DFT results

Task: estimate the DFT (r2SCAN) result for Pd2PtTe4 (space group C2/m).
Answer: interband ε<sub>2</sub> at 0.5 eV 100, interband ε<sub>2</sub> at 0.75 eV 73, interband ε<sub>2</sub> at 1 eV 49, interband ε<sub>2</sub> at 1.25 eV 37, interband ε<sub>2</sub> at 1.5 eV 26 and interband ε<sub>2</sub> at 2 eV 14